Calculated properties

r2SCAN0 run on zinc oxide (ZnO) (P6₃mc), (112̄0)-plane biaxial strain: -0.5% finished: mean atomic volume = 11.6 A^3/atom
PET-OMat-S (machine-learned potential) run on ordered Sn₀.₂₅Si₀.₆₂₅Ge₀.₁₂₅ (Pm) finished: G_VRH = 42.95 GPa, Hill Young's modulus E_H = 105.7 GPa, maximum zone-centre vibrational frequency of the computational cell = 458.1 cm⁻¹, excess enthalpy over a mechanical mixture of Pmn21 SnGe₃ and Pmn21 SnSi₃ = 8.236 meV/atom, isotropic Poisson ratio (VRH) = 0.231, theoretical Vickers hardness (H_v, empirical model) = 6.486 GPa
rVV10 run on ordered W₀.₇₅Mo₀.₂₅S₁.₂₅Se₀.₇₅ (P3m1), +1.6% axial strain in the [112̄0] direction (remark: without LO-TO splitting) finished: highest optical phonon frequency at Γ = 433 cm⁻¹
PET-OMat-S (machine-learned potential) run on InGa3P3Sb (P3m1), +1.6% biaxial strain in the (11-20) plane, other dimensions held (remark: without LO-TO splitting) finished: highest optical phonon frequency at Γ = 333 cm⁻¹
TM run on CrSe2 (Pa-3), on the lattice of CrS2 finished: total magnetic moment per atom = 0.68 μ_B/atom
RPA@r2SCAN run on RbKS (F-43m) (remark: doubtful: it includes the strain energy of another functional's geometry) finished: heat of formation = -1.29 eV/atom
LAK run on Sc1 Zn1 Zr2 (P4mm), keeping the MgScZr₂ lattice finished: electronic DOS in a window of about ±0.2 eV centered on the Fermi energy = 1.042 states/eV per atom, average band velocity magnitude at E_F = 2.114 10⁵ m/s
MACE-MPA-0 (machine-learned potential) run on Ba2ZrGeO6 (P4/mmm) finished: elastic stiffness constant C44 = 95.19 GPa, isotropic Poisson ratio (VRH) = 0.239, aggregate compressional wave velocity V_P = 6.495 km/s, polycrystalline transverse sound velocity = 3.803 km/s, θ_D from elastic constants = 520.0 K
PET-OMAD-S (machine-learned potential) run on Cu1 In3 Sb2 Te2 (P4̄m2), -3% axial strain in the [100] direction finished: mean atomic volume = 31.8 A^3/atom
GFN1-xTB (tight binding) run on 2H-tungsten diselenide (P6₃/mmc), under 1 GPa finished: theoretical energy gap = 1.24 eV; vs measured: WSe2 (layer-type, P63/mmc) at ambient pressure: band gap = 1.2 eV
B1WC run on ordered Cd₀.₅Hg₀.₅Se (P4̄m2) (remark: doubtful: the run may have ended in a false, metastable or unconverged electronic or spin state) finished: theoretical energy gap = 0.30 eV
r2SCAN run on As1 Cu2 La1 P1 (I4mm) finished: ρ_calc = 6.907 g cm⁻³, average nearest-neighbor distance = 2.527 Å, lattice parameter along the a axis = 3.961 Å, c-axis lattice parameter = 11.40 Å, mean Cu-site bond distance (CN = 4) = 2.401 Å
PBEsol run on Al5 Co2 Cu1 (Pm) finished: heat of formation = -0.27 eV/atom
TM run on Al1 Sc1 Zr2 (I4/mmm) finished: electronic DOS in a window of about ±0.2 eV centered on the Fermi energy = 1.105 states/eV per atom, average band velocity magnitude at E_F = 3.158 10⁵ m/s
rigid-ion Morse (force field) run on zinc metatitanate (ZnTiO₃) (Cmc2₁) (remark: doubtful: it relaxed to a cell whose proportions differ from the given one's by over 8%) finished: θ_D from elastic constants = 621.4 K
optPBE-vdW run on Ge2 Si1 Ti6 (P6̄2m) finished: theoretical energy gap = 0.00 eV